## elementary step Mo((CH3)3CN)2Cl2* → Mo((CH3)3CN)2Cl* + Cl* on an O-precovered (11.4 nm⁻²) Mo(110) slab, slab cell with a surface area of 1.75 nm²
RPBE//rev-vdW-DF2 results
remark: the layer rearranges into a higher form than its reference, and a lower one may exist; it may split as it lands; the layer has a lower arrangement that the search missed; the barrier may be too high, as the path starts above the reactants' lowest state; the reactant is unbound in this method, so this means little
activation barrier from the adsorbed reactant: 0.45 eV

## gaseous AsMe2(SiMe3)⁺, doublet, cation of: dimethyl(trimethylsilyl)arsine
ωB97X-D3(BJ) results
Hirshfeld charge on the As atom: 0.38 e
Hirshfeld charge on each methyl ligand: 0.11 e
Hirshfeld charge on the trimethylsilyl ligand: 0.40 e
Hirshfeld spin population on the As atom: 0.74
Hirshfeld spin population on each methyl ligand: 0.07
Hirshfeld spin population on the trimethylsilyl ligand: 0.12

## gaseous RuMeCl3, name: trichloro(methyl)ruthenium
binary-encounter-Bethe (BEB) theory on G0W0 levels//ωB97X-D3(BJ) results
remark: not checked against measurements; a ground state's spin is unsure
total electron-impact ionization cross section at 70 eV: 19.1 Å²
total electron-impact ionization cross section at 100 eV: 18.5 Å²
total electron-impact ionization cross section at 200 eV: 14.5 Å²
total electron-impact ionization cross section at 500 eV: 8.45 Å²
total electron-impact ionization cross section at 1000 eV: 5.10 Å²

## wurtzite AlN(0001) sandwiched between short-circuited Ru(0001) electrodes, 8 cation planes thick, hcp Ru strained to fit the film, abrupt single-domain model, with 1/3 N removed for each outermost cation at its top interface, polarized toward the top interface
LDA on r2SCAN+rVV10 geometries results
remark: not checked against measurements; a band edge may be pinned at the Fermi level; sensitive to the k-mesh in the reference capacitor
shift of the top interface's electron barrier from the stoichiometric interface's: -2.56 eV

## •N≡Ga2Al dangling bond with an added F, near the interface of Si3N4 on polar-face Al0.25Ga0.75N, 1.0 Å deep in Al0.25Ga0.75N, interface 2, N-face (000-1) Al0.25Ga0.75N/Si3N4
TASK results
remark: one site in one model; a lower structure may be missing; the passivant doesn't stay bonded at the defect; the defect moves or rebonds away from this site; its depth differs with its charge; the same calculation in HSE06 missed its lab check
transition level above valence band of Al0.25Ga0.75N (-1/-2): 1.29 eV

## dimerized Si0.5Ge0.5(100) with OH at the Si end and H at the Ge end of each dimer, on alternating sides of the row, etch step (*Ge)2(*GeH)Si(OH) + HBr(g) → (*Ge)2SiBr(OH) + *GeH2 (HBr breaking the Si-Ge dimer bond), Si site with initial bond lengths Si-O 1.66 Å and Si-Ge 2.39, 2.39, 2.46 Å, breaking the 2.46 Å bond, 1.22 nm² cell
rev-vdW-DF2//r2SCAN+rVV10 results
remark: not checked against measurements; one random arrangement of the alloy
adsorption energy before reaction (negative if bound): -0.45 eV
reaction energy (from the separated reactants to the product): -0.95 eV

## amorphous InGaZnO_x (In/Ga/Zn molar ratio 3/1/1), O atom (bonded to 3 In and 1 Zn at 1.92 to 2.34 Å), undefected host, quenched structure no. 5
LAK on r2SCAN geometries results
remark: such values missed their lab check; a learned potential made the glass
quadrupole coupling C_Q of ¹⁷O: 1.60 MHz

## vacancy-compensated Al-doped zinc-blende Zn0.67Mg0.33O (Al on 8.33% and vacancies on 4.17% of cation sites), fully relaxed, single Zn26Mg16Al4O48 SQS
PBEsol results
remark: not checked against measurements
energy relative to the wurtzite phase: 30.9 meV per formula unit

## low-density a-InGaZnO4 model with ρ = 5.24 g·cm⁻³, In atom (neighbours O at 2.07, 2.11, 2.12, 2.15 and 2.17 Å; nearest metal In at 3.24 Å; 4.57 Å from the defect) at an O vacancy holding one H (charge 0; as H on metal; the missing O was bonded to 2 In, 1 Ga and 1 Zn; nearest metals Zn at 1.7 Å, Ga at 1.9 Å, In at 2.3 Å, In at 2.6 Å and In at 3.9 Å)
HSE06 on r2SCAN geometries results
remark: a learned potential made the glass; this form is never the stable one in HSE06
net s spin on the atom (in its PAW sphere): 0.003 electrons
net p spin on the atom (in its PAW sphere): 0.001 electrons
net d spin on the atom (in its PAW sphere): 0.001 electrons

## an N vacancy near the interface of Si3N4 on Si(111), 2.4 Å into the amorphous Si3N4 from interface 1, at a site bonded to 3 Si
HSE06 results
remark: one site in one model
net spin moment (charge state +1): 0.00 μB
shortest distance across the vacancy, Si-Si (charge state +1): 2.59 Å

## Si dangling bond (backed by two Si and one Ge) with added NH2 near the interface of SiO2 on Si0.5Ge0.5(001) strained to Si, 0.8 angstroms inside the Si0.5Ge0.5 from interface 2
HSE06 results
remark: one site in one model; its depth differs with its charge
net spin moment (charge state 0): 0.00 μB

## rutile tin dioxide (space group P42/mnm, tetragonal), Pt_Sn center, charge +1, spin 1/2, about D2h symmetry, nucleus: Sn with 6 O at 2.06 to 2.07 Å, 4.77 Å from the atom with the most spin, mean of 4 alike
DD-PBE0 on HSE06 geometries results
remark: the isotropic part lacks core polarization
isotropic ¹¹⁹Sn hyperfine coupling a: 2.26 MHz
axial ¹¹⁹Sn hyperfine coupling b (A∥ = a + 2b): -0.31 MHz

## wurtzite AlN co-doped with Ca (16.7% of cation sites) and Ti (16.7% of cation sites), (0001)-oriented film at 0% biaxial strain, single Al32Ca8Ti8N48 special quasirandom structure
HSE06 on r2SCAN+rVV10 geometries results
remark: this method missed its lab check
calculated band gap (counting any defect levels): 2.48 eV

## I transfer from adsorbed SiCl3I to the Ni/Si-terminated NiSi(010) surface (unit cell with b < a < c) to give SiCl3* and I*
r2SCAN+rVV10//rev-vdW-DF2 results
remark: not checked against measurements
reaction energy (each species adsorbed separately): -1.63 eV

## gaseous ZrF2(OH), name: difluoro(hydroxo)zirconium
G0W0@ωB97X-D3(BJ)//ωB97X-D3(BJ) results
remark: not checked against measurements
binding energy of occupied level 7 (counted from the highest, with levels of like energy grouped): 30.4 eV
binding energy of occupied level 8 (counted from the highest, with levels of like energy grouped): 34.2 eV
binding energy of occupied level 9 (counted from the highest, with levels of like energy grouped): 35.2 eV
binding energy of occupied level 10 (counted from the highest, with levels of like energy grouped): 37.4 eV
binding energy of occupied level 11 (counted from the highest, with levels of like energy grouped): 38.5 eV
binding energy of occupied level 12 (counted from the highest, with levels of like energy grouped): 39.3 eV

## amorphous GeSe2, reaction Ge-Se + HBr → Ge-Br + H-Se of one molecule with one Ge-Se bond, at one 2.65 Å bond picked as typical, with the attacked Ge bonded to 3 Se, and the leaving Se to 3 Ge at angles of 97° and 105° to the bond
r2SCAN+rVV10 results
remark: a learned potential made the glass
zero-point correction to the energy of the molecule beside the bond before it reacts (relative to the free gas and the empty glass): 0.04 eV

## clean (101) face of TiO2 in the anatase structure, surface Ti atom (bonded to 5 O, and to Cl of the adsorbate; 0.8 Å below the adsorbate-free surface's top heavy atom; one of 3 alike) beside intact adsorbed TiCl4, θ = 0.86 nm⁻²
r2SCAN on r2SCAN+rVV10 geometries results
Bader charge of Ti (ground state): 2.28 e
range of the initial-state Ti 2p3/2 shifts over the like atoms (highest less lowest): 0.24 eV

## amorphous InGaZnO_x (In/Ga/Zn molar ratio 1/4/1), O atom (neighbours Zn at 1.94 Å (which has 4 O), Zn at 1.95 Å (5 O), Ga at 1.97 Å (5 O), In at 2.50 Å (4 O); 3.4 Å from the defect) at an O vacancy holding one H (charge -1; as H on metal; the missing O was bonded to 1 In, 1 Ga and 1 Zn; nearest metals Ga at 1.5 Å, In at 1.8 Å, Zn at 2.3 Å, In at 3.4 Å and Ga at 3.6 Å)
r2SCAN ΔSCF results
remark: not checked against measurements; a learned potential made the glass; metals trap two of the electrons, and in HSE06 such forms are almost never as stable as charge +1; without the cell's charged background, about 0.2 eV higher per unit of positive charge
core-level O 1s binding-energy shift (relative to its element's mean in the defect-free film): -0.76 eV

## Ti2AlN (space group P63/mmc), Na migration by the vacancy mechanism, on Al's site, paired with a vacancy of Al
r2SCAN results
remark: this method missed its lab check; diffusion in real samples may be far faster
activation energy of diffusion with equilibrium vacancies (against bulk Al): 4.02 eV

## CH3CH2I(ad) → CH2CH2I(ad) + H(ad) on EtCp/Rh(111) (EtCp precoverage 1.9 × 10¹⁴ cm⁻²), slab cell with a surface area of 1.57 nm²
RPBE//rev-vdW-DF2 results
remark: the barrier may be too high, as the path starts above the reactants' lowest state; only an estimate, as no saddle converged; a reactant or product has no intact minimum; the clean surface's cell may differ in width; further bonds break past the saddle
energy of the transition state less that on the clean surface, both relative to the gas: 1.54 eV

## Si-on-Ga substitution near the SiO2/polar GaN interfaces, GaN side of interface 1, the Ga-face (0001) of GaN facing SiO2, 3.3 Å in, 4 N neighbours
TASK results
remark: one site in one model; one charge is only metastable; the same calculation in HSE06 missed its lab check
transition level above valence band of GaN (0/-1): 3.35 eV

## gas-phase protolysis MoH2(EtCp)2 + HCl → MoH(EtCp)2Cl + H2
PW6B95-D3(BJ)//ωB97X-D3(BJ) results
remark: the same calculation in ωB97M-V missed its lab check on activation energies
activation enthalpy at 298 K (from separated reactants, singlet path): 92.9 kJ/mol

## amorphous InGaZnO_x (In/Ga/Zn molar ratio 1/3/6), H atom (neighbours Zn at 1.67 Å (which has 3 O), Ga at 1.92 Å (4 O), Zn at 2.11 Å (4 O); nearest O at 2.25 and 2.41 Å) at interstitial H (charge -1; as H on metal; nearest metals Zn at 1.7 Å, Ga at 1.9 Å, Zn at 2.1 Å, Ga at 2.4 Å and Zn at 2.9 Å)
HSE06 on r2SCAN geometries results
remark: such values missed their lab check, which had only other elements; a learned potential made the glass; usually not the lowest form at this charge
quadrupole coupling C_Q of ²H: 0.060 MHz
field-gradient asymmetry η: 0.27

## rutile germania, N_O center, spin-polarized, total moment 0 μB at charge state +5 and 1 μB at charge state +4, not the lowest-energy structure but a metastable one at charge state +5
r2SCAN results
remark: it has rearranged away from the named sites; the same atoms are lower as another defect; an unsure charge correction; one charge would lose its carrier to a band
mass-weighted displacement ΔQ between the charge states (+5/+4): 2.61 amu^½ Å
largest displacement of an atom between the charge states (+5/+4): 0.27 Å

## a-In-Sn-Zn-O (In:Sn:Zn = 4:1:1) containing an H_i defect, 150-atom supercell, sample 4, E_F at the CBM, referenced to ½H2
DD-PBE0 results
remark: a learned potential made the glass; not checked against measurements
formation energy at the most stable site (charge +1): -1.14 eV
formation energy at the most stable site (charge -1, counting only the hydride at -1): 1.00 eV

## interstitial H at the (112)[1-10] symmetric tilt grain boundary in θ-CuAl2, one solute atom per 0.83 nm²
r2SCAN results
remark: not checked against measurements; the fracture surfaces are metastable
Rice-Wang change in the work of separation per solute atom (negative if embrittling) (solute at its most stable site on either fracture surface): -0.83 eV
change in the work of separation per area (solute at its most stable site on either fracture surface): -0.16 J/m²
free-surface segregation energy from an interstitial site in bulk CuAl2 (negative if bound) (solute at its most stable site on either fracture surface): -0.95 eV

## bare (0001)-oriented slab of hexagonal La2O3, F atom (bonded to 3 La of the surface) of reacted ClF3 (split into ClF (on La) and 2 × F (on La)), θ = 0.83 nm⁻²
r2SCAN on r2SCAN+rVV10 geometries results
remark: other products may be lower; a little less sure, as it converged slowly
Bader charge of F (with the core hole, counting its charge): -0.04 e
adsorbate's gain of Bader electrons with the core hole (which overstates the charge transfer): 0.21

## tetragonal Mo2N (dimolybdenum nitride) (space group I41/amd, tetragonal), Ca_Mo center
optB86b-vdW on r2SCAN geometries results
remark: not checked against measurements; the host's order may not be its lowest; the perfect host can distort, which makes this less sure; may not be converged with the cell's size
solution energy (against bulk Ca and bulk Mo): -0.46 eV

## alpha-quartz silica, B_Si–N_O, lowest-energy structure taken separately for each charge
HSE06 results
remark: the spin is unsure; the supercell may bias an open shell's anisotropy; not checked against measurements
transition level above the valence band top at a hydrostatic volume change of -1.5% (0/-1): 3.414 eV
transition level above the valence band top at a hydrostatic volume change of +1.5% (0/-1): 3.436 eV
transition level above the valence band top at -2% biaxial strain in the (001) plane (0/-1): 3.417 eV
transition level above the valence band top at +2% biaxial strain in the (001) plane (0/-1): 3.420 eV
transition level above the valence band top at -1% strain under uniaxial stress along [100] in the most favourable orientation (0/-1): 3.425 eV
transition level above the valence band top at +1% strain under uniaxial stress along [100] in the most favourable orientation (0/-1): 3.410 eV

## regular O atom near the interface of amorphous SiO2 on rutile SnO2(101), 5.8 Å into the amorphous SiO2 from interface 1, total charge +1, reaction: O-H → H on another O, sought towards the channel's middle
HISS + transition-state theory with a kT/h prefactor results
remark: one path at one site in one model; not checked against measurements
log10 of the zero-point-corrected forward rate per second (at 125 °C): 6.7
log10 of the zero-point-corrected forward rate per second (at 400 °C): 9.5
log10 of the zero-point-corrected reverse rate per second (at 125 °C): 0.3
log10 of the zero-point-corrected reverse rate per second (at 400 °C): 5.7

## bare wurtzite ZnO(10-10), ordered monolayer of the carboxylic acid C11H5F17O2 (R-COOH → RCOO* + H*, R = 1H,1H,2H,2H-perfluorodecyl, H* on a surface anion), 2.98 molecules per nm², 1 per cell
optB88-vdW on rev-vdW-DF2 geometries results
remark: not checked against measurements
reaction energy per molecule (from the uncoated surface and the gas, negative if favourable): -3.61 eV

## monoclinic hafnia (space group P21/c, monoclinic), F_O–Nb_Hf, charge 0, spin 1, on the O site with 3 Hf at a mean 2.08 Å, about C1 symmetry, nucleus: Nb with 6 O at 2.09 to 2.27 Å and 1 F at 2.22 Å, part of the defect and with the most spin
DD-PBE0 on HSE06 geometries results
remark: not checked against measurements
quadrupole coupling eQVzz/h of ⁹³Nb: -48.1 MHz